orthorhombic FeLa$_2$OsSi$_4$ (space group #38)
functional: N12
formation energy from the elements: -0.87 eV atom⁻¹

hexagonal CuSc$_6$SeTe (space group #189)
functional: HSE
remark: doubtful: it includes the strain energy of another functional's geometry
formation energy from the elements: -0.74 eV atom⁻¹

Ti3Ni3GeSi2 (space group Imm2)
functional: GGA-PBEsol
formation energy from the elements: -0.79 eV atom⁻¹

WZr2Mo2C5 (space group R3m)
functional: r²SCAN
formation energy from the elements: -0.34 eV atom⁻¹

monoclinic C$_6$Cl$_3$F$_3$ (space group #15)
functional: DFT-LDA
remark: doubtful: it includes the strain energy of another functional's geometry
formation energy from the elements: -0.51 eV atom⁻¹

rhombohedral AgNiSn$_6$ (space group #148)
functional: GGA-PBEsol
formation energy from the elements: -0.04 eV atom⁻¹

tetragonal Cu$_2$GeMnS$_4$ (space group #121)
functional: r²SCAN
formation energy from the elements: -0.61 eV atom⁻¹

monoclinic SeTa$_2$ (space group #12)
functional: MACE-MPA-0 (machine-learned potential)
formation energy from the elements: -0.44 eV atom⁻¹

tetragonal AlOSbZn (space group #129)
functional: WC
remark: doubtful: it includes the strain energy of another functional's geometry
formation energy from the elements: -0.92 eV atom⁻¹

tetragonal Mn$_5$Ta$_4$V (space group #123)
functional: HSE
remark: doubtful: it includes the strain energy of another functional's geometry
formation energy from the elements: 0.40 eV atom⁻¹

hexagonal Ir$_3$Re (space group #194)
functional: SevenNet-0 (machine-learned potential)
formation energy from the elements: -0.15 eV atom⁻¹

trigonal NbPt$_3$Se$_6$Te$_2$ (space group #156)
functional: r2SCAN+D3(BJ)
remark: doubtful: it includes the strain energy of another functional's geometry
formation energy from the elements: -0.51 eV atom⁻¹

cubic AgAlCoTa (space group #216)
functional: DFT-LDA
formation energy from the elements: -0.04 eV atom⁻¹

hexagonal BrHOPb (space group #186)
functional: DFT-LDA
remark: doubtful: it includes the strain energy of another functional's geometry
formation energy from the elements: -1.24 eV atom⁻¹

C5H3Cl2HgI2N (space group C2/c)
functional: rev-vdW-DF2
remark: doubtful: it includes the strain energy of another functional's geometry
formation energy from the elements: -0.16 eV atom⁻¹

Ca2Ge3O8 (space group C2/m)
functional: WC
remark: doubtful: it includes the strain energy of another functional's geometry
formation energy from the elements: -2.32 eV atom⁻¹

rhombohedral MgPb$_2$Sn$_2$Te$_5$ (space group #160)
functional: mBEEF
remark: doubtful: it includes the strain energy of another functional's geometry
formation energy from the elements: -0.42 eV atom⁻¹

trigonal F$_6$MnZn (space group #149)
functional: WC
formation energy from the elements: -2.27 eV atom⁻¹

triclinic BaCu$_2$O$_8$Sr (space group #1)
functional: LAK
remark: doubtful: it includes the strain energy of another functional's geometry
formation energy from the elements: -1.38 eV atom⁻¹

Mg3Cd2BeSe6 (space group P3m1)
functional: PET-OMat-S (machine-learned potential)
formation energy from the elements: -0.90 eV atom⁻¹

rhombohedral I$_6$LaNaTl$_2$ (space group #146)
functional: PET-OMat-S (machine-learned potential)
formation energy from the elements: -1.27 eV atom⁻¹

orthorhombic PdPtSi$_2$ (space group #26)
functional: DFT-LDA
remark: doubtful: it includes the strain energy of another functional's geometry
formation energy from the elements: -0.66 eV atom⁻¹

monoclinic GeO$_4$Si (space group #9)
functional: GGA-PBEsol
formation energy from the elements: -2.27 eV atom⁻¹

orthorhombic Pb$_2$SeSn$_2$Te$_3$ (space group #65)
functional: DFT-LDA
remark: doubtful: it includes the strain energy of another functional's geometry
formation energy from the elements: -0.31 eV atom⁻¹

double perovskite calcium magnesium tungstate
functional: TPSS
remark: doubtful: it includes the strain energy of another functional's geometry
formation energy from the elements: -2.79 eV atom⁻¹

orthorhombic Cd$_3$MgSe$_3$Te (space group #25)
functional: N12
formation energy from the elements: -0.45 eV atom⁻¹

tetragonal NiPdPt$_5$Si$_2$ (space group #119)
functional: GGA-PBEsol
formation energy from the elements: -0.35 eV atom⁻¹

CdBi2S4 (space group C2/m)
functional: HSE
formation energy from the elements: -0.47 eV atom⁻¹

trigonal Hf$_2$PtS$_8$Ta (space group #156)
functional: r2SCAN+rVV10
formation energy from the elements: -1.36 eV atom⁻¹

CdCuAs (space group I41md)
functional: GGA-PBEsol
formation energy from the elements: 0.13 eV atom⁻¹

tetragonal cesium uranate (space group #139)
functional: GAM
formation energy from the elements: -2.37 eV atom⁻¹
experiment: formation enthalpy -458.9 kcal/mol, or -2.843 eV/atom

Sc4Pd3In (space group R-3m)
functional: AM05
remark: doubtful: it includes the strain energy of another functional's geometry
formation energy from the elements: -0.75 eV atom⁻¹